Calculated properties

formula  space group  system  functional  remark  result
Zn2SSe(11-20) surface  R3m  slab thickness = 5.8 Å  PBE+D3(BJ)  doubtful: it includes the strain energy of another functional's geometry  surface energy per unit area 0.6 J m-2
Ti2VFe3  P-3m1  -  PBEsol  -  formation enthalpy -0.4 eV/atom